Formula  Space group  System  Theory  Remark  Result
ferroelectric orthorhombic HfO₂  -  Si on the Hf site, charge -1, spin 1/2, about C1 symmetry  DD-PBE0 on HSE06 geometries  the electron may be partly the host's own  total hafnium spin population 0.05 electrons; total oxygen spin population 0.35 electrons; total silicon spin population 0.60 electrons
ordered Hf₀.₅Zr₀.₅O₂  Pc, monoclinic  Mg on the Hf site, polar orthorhombic phase, Hf and Zr in alternate (001) planes, charge -1, spin 1/2, about C1 symmetry  PBEsol on HSE06 geometries  -  total hafnium spin population -0.01 electrons; total magnesium spin population 0.00 electrons; total oxygen spin population 1.03 electrons; total zirconium spin population -0.02 electrons
HfSiO₄  I4₁/amd, tetragonal  N on the O site neighboring the O vacancy, charge 0, spin 1/2, about Cs symmetry  DD-PBE0 on HSE06 geometries  this charge is never the stable one  total hafnium spin population 0.17 electrons; total nitrogen spin population 0.11 electrons; total oxygen spin population 0.24 electrons; total silicon spin population 0.47 electrons